Computed values

compound  space group  functional  calculated band gap [eV]
Ba3ZnO4  R-3c  r2SCANh  3.28